Calculated properties

Compound	Symmetry	Functional	Result	experiment
AlRh2NiC	#123	HISS	elastic constant C33 398.7 GPa; elastic constant C44 35.73 GPa; Poisson's ratio (Hill average) 0.355; longitudinal speed of sound in a polycrystal 6.546 km/s; transverse speed of sound in a polycrystal 3.106 km/s; elastic Debye temperature 457.6 K	-
Sr4N2HI	R-3m	hybrid DFT (HSE06)	elastic constant C33 69.79 GPa; elastic constant C44 23.44 GPa; Poisson's ratio (Hill average) 0.231; longitudinal speed of sound in a polycrystal 4.266 km/s; transverse speed of sound in a polycrystal 2.524 km/s; elastic Debye temperature 291.4 K	-
MgInCu3Ag	#160	DFT (PBEsol)	elastic constant C33 169.6 GPa; elastic constant C44 33.57 GPa; Poisson's ratio (Hill average) 0.343; longitudinal speed of sound in a polycrystal 4.444 km/s; transverse speed of sound in a polycrystal 2.173 km/s; elastic Debye temperature 293.0 K	-
Ba2AuAs	#166	DFT (PBEsol)	elastic constant C33 27.20 GPa; elastic constant C44 22.57 GPa; Poisson's ratio (Hill average) 0.291; longitudinal speed of sound in a polycrystal 2.708 km/s; transverse speed of sound in a polycrystal 1.471 km/s; elastic Debye temperature 147.9 K	-
TiNi5P	#123	hybrid DFT (HSE06)	elastic constant C33 303.4 GPa; elastic constant C44 77.45 GPa; Poisson's ratio (Hill average) 0.346; longitudinal speed of sound in a polycrystal 6.273 km/s; transverse speed of sound in a polycrystal 3.044 km/s; elastic Debye temperature 451.6 K	-
NbMoS3Se	#156	HSE06+D3(BJ)	elastic constant C33 89.40 GPa; elastic constant C44 18.73 GPa; Poisson's ratio (Hill average) 0.237	-
V4GaSn	#123	DFT (PBEsol)	elastic constant C33 263.2 GPa; elastic constant C44 109.2 GPa; Poisson's ratio (Hill average) 0.274; longitudinal speed of sound in a polycrystal 6.146 km/s; transverse speed of sound in a polycrystal 3.432 km/s; elastic Debye temperature 467.2 K	-
Li3BiS4	I-42m	DFT (PBEsol)	elastic constant C33 37.71 GPa; elastic constant C44 17.20 GPa; highest zone-centre vibration of the computed cell 402.1 cm⁻¹; Poisson's ratio (Hill average) 0.340; longitudinal speed of sound in a polycrystal 3.616 km/s; transverse speed of sound in a polycrystal 1.783 km/s	-
Cu4TiSe4	#121	DFT (PBEsol)	elastic constant C33 113.1 GPa; elastic constant C44 35.45 GPa; Poisson's ratio (Hill average) 0.308; longitudinal speed of sound in a polycrystal 4.506 km/s; transverse speed of sound in a polycrystal 2.376 km/s; elastic Debye temperature 295.8 K	-
RhAg4	#87	DFT (PBEsol)	elastic constant C33 179.2 GPa; elastic constant C44 64.56 GPa; highest zone-centre vibration of the computed cell 181.3 cm⁻¹; Poisson's ratio (Hill average) 0.356; longitudinal speed of sound in a polycrystal 4.281 km/s; transverse speed of sound in a polycrystal 2.024 km/s	-
LuZr3Al8	#156	DFT (PBEsol)	elastic constant C33 208.7 GPa; elastic constant C44 84.03 GPa; Poisson's ratio (Hill average) 0.188; longitudinal speed of sound in a polycrystal 6.619 km/s; transverse speed of sound in a polycrystal 4.105 km/s; elastic Debye temperature 517.4 K	-
BiGaO3	#161	DFT (r2SCAN)	elastic constant C33 190.0 GPa; elastic constant C44 43.93 GPa; Poisson's ratio (Hill average) 0.330; longitudinal speed of sound in a polycrystal 4.561 km/s; transverse speed of sound in a polycrystal 2.299 km/s; elastic Debye temperature 333.8 K	-
Ta2NbMo3C3	#156	DFT (PBEsol)	elastic constant C33 499.3 GPa; elastic constant C44 133.1 GPa; Poisson's ratio (Hill average) 0.257; longitudinal speed of sound in a polycrystal 6.589 km/s; transverse speed of sound in a polycrystal 3.767 km/s; elastic Debye temperature 530.8 K	-
ordered Ba0.5Ca0.5ZnSn	#164	hybrid DFT (HSE06)	elastic constant C33 41.47 GPa; elastic constant C44 31.37 GPa; Poisson's ratio (Hill average) 0.186; longitudinal speed of sound in a polycrystal 3.900 km/s; transverse speed of sound in a polycrystal 2.421 km/s; elastic Debye temperature 261.0 K	-
YCdInO4	R3m	DFT (PBEsol)	elastic constant C33 185.1 GPa; elastic constant C44 26.46 GPa; Poisson's ratio (Hill average) 0.401; longitudinal speed of sound in a polycrystal 5.244 km/s; transverse speed of sound in a polycrystal 2.135 km/s; elastic Debye temperature 292.0 K	-
Na2Mg2Si2O7	#162	DFT (PBEsol)	elastic constant C33 285.2 GPa; elastic constant C44 41.70 GPa; Poisson's ratio (Hill average) 0.266; longitudinal speed of sound in a polycrystal 8.032 km/s; transverse speed of sound in a polycrystal 4.538 km/s; elastic Debye temperature 680.9 K	-
CaRh3GaGe	#187	DFT (PBEsol)	elastic constant C33 284.4 GPa; elastic constant C44 85.86 GPa; Drude plasma energy (mean over directions) 5.509 eV; Drude plasma energy (in the basal plane) 2.993 eV; Drude plasma energy (along c) 8.552 eV; resistivity times mean free path, ρλ (mean over directions) 11.64 10⁻¹⁶ Ω m²	-
AlAs	#136	DFT (PBEsol)	elastic constant C33 134.0 GPa; elastic constant C44 29.28 GPa; Poisson's ratio (Hill average) 0.343; Vickers hardness (empirical estimate) 3.489 GPa	AlAs (F-43m): Poisson's ratio 0.27; AlAs (sphalerite, F-43m): microindentation hardness 5 GPa (50 g load)
Zr4Al	#87	HISS	elastic constant C33 142.6 GPa; elastic constant C44 70.02 GPa; Poisson's ratio (Hill average) 0.281; longitudinal speed of sound in a polycrystal 5.278 km/s; transverse speed of sound in a polycrystal 2.914 km/s; elastic Debye temperature 345.4 K	-
Ca2IrZnC	#123	DFT (PBEsol)	elastic constant C33 420.0 GPa; elastic constant C44 30.12 GPa; Poisson's ratio (Hill average) 0.261; longitudinal speed of sound in a polycrystal 4.900 km/s; transverse speed of sound in a polycrystal 2.785 km/s; elastic Debye temperature 343.5 K	-
NbTi2C2N	#156	DFT (PBEsol)	elastic constant C33 510.4 GPa; elastic constant C44 216.3 GPa; Drude plasma energy (mean over directions) 5.424 eV; Drude plasma energy (in the basal plane) 5.691 eV; Drude plasma energy (along c) 4.848 eV; resistivity times mean free path, ρλ (mean over directions) 10.24 10⁻¹⁶ Ω m²	-
Na2LiOCl	#123	DFT (PBEsol)	elastic constant C33 103.5 GPa; elastic constant C44 25.19 GPa; Poisson's ratio (Hill average) 0.220; longitudinal speed of sound in a polycrystal 5.940 km/s; transverse speed of sound in a polycrystal 3.561 km/s; elastic Debye temperature 469.1 K	-
ZrPd2P2	#164	DFT (PBEsol)	elastic constant C33 221.2 GPa; elastic constant C44 75.52 GPa; Drude plasma energy (mean over directions) 5.712 eV; Drude plasma energy (in the basal plane) 5.463 eV; Drude plasma energy (along c) 6.180 eV; resistivity times mean free path, ρλ (mean over directions) 8.976 10⁻¹⁶ Ω m²	-
HfZrMoN3	P63mc	DFT (PBEsol)	elastic constant C33 508.7 GPa; elastic constant C44 94.89 GPa; Poisson's ratio (Hill average) 0.318; longitudinal speed of sound in a polycrystal 6.637 km/s; transverse speed of sound in a polycrystal 3.430 km/s; elastic Debye temperature 515.1 K	-